First-principles data

r²SCAN+U predicts that MoCuO4 [No. 63] has an average partial charge on copper by Bader partitioning of 1.33 e, an average partial charge on molybdenum by Bader partitioning of 2.73 e and an average partial charge on oxygen by Bader partitioning of -1.02 e. r2SCAN gives Ta6CrMn5 [Cmmm] an average partial charge on tantalum by Bader partitioning of 0.67 e, an average partial charge on chromium by Bader partitioning of -0.30 e and an average partial charge on manganese by Bader partitioning of -0.74 e.